Simulation summary

MACE-MPA-0 (machine-learned potential) run on SrRh₂Se₆ (strontium rhodium selenide) in P3̄1m, trigonal finished: minimum optical phonon frequency ω_min at the Γ point (imaginary modes negative) = -36.27 1/cm
MACE-MPA-0 (machine-learned potential) run on ZnBiP in P3m1 finished: minimum optical phonon frequency ω_min at the Γ point (imaginary modes negative) = -27.14 1/cm
MACE-MPA-0 (machine-learned potential) run on Mg3CdO4 in R-3m finished: minimum optical phonon frequency ω_min at the Γ point (imaginary modes negative) = 55.73 1/cm
HSE03 run on Pd-Au compound Pd₅Au in P4/mmm, tetragonal finished: minimum optical phonon frequency ω_min at the Γ point (imaginary modes negative) = 59.89 1/cm
PET-OMat-S (machine-learned potential) run on Mn-Pt-Al compound Mn₂Pt₃Al in P4mm, tetragonal finished: minimum optical phonon frequency ω_min at the Γ point (imaginary modes negative) = 66.99 1/cm
PET-OMat-S (machine-learned potential) run on Y-Au-In compound YAu₄In in Cmmm, orthorhombic finished: minimum optical phonon frequency ω_min at the Γ point (imaginary modes negative) = -43.46 1/cm
PET-OMat-S (machine-learned potential) run on Gd₃In₅O₁₂ (gadolinium indium oxide) in Ia3̄d, cubic finished: minimum optical phonon frequency ω_min at the Γ point (imaginary modes negative) = 57.51 1/cm
SevenNet-0 (machine-learned potential) run on BaMnP (barium manganese phosphide) in P4/nmm, tetragonal finished: minimum optical phonon frequency ω_min at the Γ point (imaginary modes negative) = 51.34 1/cm